compound	symmetry	system	theory	result	experimental value
Ni2CoAl	P3m1	at 2.5 GPa	SCAN	net moment 0.52 μB/atom	-
CsCl-type lithium fluoride	-	-	LDA	energy relative to the rocksalt structure 273.0 meV/atom	-
LiLaO2	R-3m	-	SevenNet-0+D3(BJ) (machine-learned potential)	lowest optical phonon at the zone centre (negative if imaginary) -151.1 cm⁻¹	-
trigonal TiGeSi2O8	P3m1, trigonal	-	PBEsol	energy of formation -2.54 eV/atom	-
tetragonal GeSnO4	P-4m2, tetragonal	-	GW (G₀W₀@PBE)	calculated smallest direct gap 1.371 eV	-
orthorhombic GeSiO4	Cmmm, orthorhombic	+1% biaxial strain in the (001) plane	PBEsol	volume 8.7 Å³/atom	-
rhombohedral Cd2BiTaO6	R-3, rhombohedral	-	PBE	energy of formation -1.71 eV/atom	-
trigonal Sc3AlIn2N6	P31m, trigonal	-	PBEsol	density 4.774 g/cm³; mean distance to the nearest neighbour 2.018 Å; lattice constant a 6.019 Å; lattice constant c 5.271 Å; mean distance from the Sc site to its 4 nearest neighbours 2.086 Å	-
MgZn5O6	Cm	-1.5% biaxial strain in the (001) plane	PBEsol	mean electron mass 0.20 m_e	-
Fe2Ni	I4/mmm	-0.8% biaxial strain in the (001) plane	PBE	density of states within about 0.2 eV of the Fermi level 0.793 states/eV per atom; mean Fermi velocity 3.659 10⁵ m/s; spin polarisation near the Fermi level -34.03 %; largest spin moment on one atom 2.508 μB; energy relative to the unstrained cell 1.323 meV/atom; mean in-plane stress, positive in tension -2.053 GPa	-
IrCu2Al	P4/mmm	-	SCAN	calculated band gap 0.00 eV	-
tetragonal CuSbTe2 (copper antimony ditelluride)	P-4m2, tetragonal	-	SevenNet-0 (machine-learned potential)	elastic constant C44 2.15 GPa; Poisson's ratio (Hill average) 0.454; longitudinal speed of sound in a polycrystal 2.926 km/s; transverse speed of sound in a polycrystal 0.854 km/s; elastic Debye temperature 90.26 K	CuSbTe2 (phase not stated): Debye temperature 175 K
CuAu-I GaAlAs2	-	-0.5% biaxial strain in the (001) plane	LDA	volume 22.0 Å³/atom	-
trigonal Sn3SSe2	P-3m1, trigonal	on the lattice of Pb3SSe2	CHGNet 0.3.0 (machine-learned potential)	lowest optical phonon at the zone centre (negative if imaginary) -51.39 cm⁻¹	-
tetragonal HfSiO4 (hafnium(IV) silicate)	P4/mmm, tetragonal	-	HSE06	calculated smallest direct gap 1.413 eV	-
trigonal B2NP	P3m1, trigonal	+1% biaxial strain in the (11-20) plane	GFN1-xTB (tight binding)	lowest optical phonon at the zone centre (negative if imaginary) 270.1 cm⁻¹	-